Calculated properties

With PBE0-D3(BJ)//ωB97X-D3(BJ), we obtain for the entrance-channel complex of the gas-phase CuI + H$_{2}$O → CuH(OH)I oxidative addition (2S+1 = 1) (remark: not checked against measurements) a H(298 K) − ΣH(free reactants, 298 K) of -95.3 kJ/mol.